Task: estimate the r2SCAN result for monoclinic SnWO5 [Cc, monoclinic] (P = 4 GPa) (remark: doubtful).
Answer: hole mass (harmonic mean over directions) 7.194 m_e

Task: estimate the PBE result for orthorhombic GeSi2O6 [C222, orthorhombic] (+1% uniaxial deformation along [010]) (remark: doubtful).
Answer: hole mass (harmonic mean over directions) 2.828 m_e

Q: What does RPBE give for a two-dimensional structure of In2SbI?
A: The hole mass (harmonic mean over directions) is 0.164 m_e.

Q: What does PBE give for monoclinic Ga5AlP5As [Cm, monoclinic] (P = 1.5 GPa)?
A: The hole mass (harmonic mean over directions) is 0.217 m_e.

Q: What does r2SCAN give for trigonal ordered Ge0.75Sn0.25I2 [P3m1, trigonal]?
A: The hole mass (harmonic mean over directions) is 3.295 m_e.

Task: estimate the PBEsol result for orthorhombic CsLuZr2O6 [Amm2, orthorhombic] (P = 1.5 GPa).
Answer: hole mass (harmonic mean over directions) 1.730 m_e

Q: What does PBE give for a two-dimensional structure of MoSSe (uniaxially strained in-plane by +1.6%, normal to a shortest lattice vector)?
A: The hole mass (harmonic mean over directions) is 3.657 m_e, the energy relative to the unstrained cell is 2.537 meV/atom and the uniaxial stress, positive in tension is 1.723 N/m.

Task: estimate the PBE+D3(BJ) result for Na2Zn2CSe [P4mm].
Answer: hole mass (harmonic mean over directions) 1.028 m_e

Q: What does r2SCAN+D3(BJ) give for monoclinic SnMgO2 [P21/m, monoclinic]?
A: The hole mass (harmonic mean over directions) is 1.151 m_e.

Task: estimate the PBE result for trigonal La5AlO9 [P3m1, trigonal] (remark: doubtful).
Answer: hole mass (harmonic mean over directions) 8.179 m_e

Task: estimate the PBEsol result for monoclinic SnGeSiO6 [P2, monoclinic] (remark: doubtful).
Answer: hole mass (harmonic mean over directions) 2.644 m_e

Task: estimate the GLLB-SC result for InAl2N3 [Cmc21].
Answer: hole mass (harmonic mean over directions) 0.639 m_e

Q: What does PBE+D3(BJ) give for rhombohedral SbAlSe2Te [R3m, rhombohedral] (remark: doubtful: the gap is so narrow that the bands may be inverted)?
A: The hole mass (harmonic mean over directions) is 0.230 m_e.

Q: What does PBE give for AlB3N4 [P-4m2] (+3% biaxial strain in the (110) plane)?
A: The hole mass (harmonic mean over directions) is 0.742 m_e, the energy relative to the unstrained cell is 22.84 meV/atom and the mean in-plane stress, positive in tension is 17.42 GPa.

Q: What does PBE give for Sc3GaAlN5 [Cm]?
A: The hole mass (harmonic mean over directions) is 0.458 m_e.

Task: estimate the PBE+D3(BJ) result for monoclinic ScB7N8 [Cm, monoclinic] (+2% uniaxial deformation along [010]) (remark: doubtful).
Answer: hole mass (harmonic mean over directions) 1.865 m_e